{"formula": "Sb4O5Br2", "sg": "P2_1/c", "xc": "DFT (r2SCAN)", "Sb–O nearest-neighbor distance [Å]": 1.92, "Sb–Br nearest-neighbor distance [Å]": 2.96}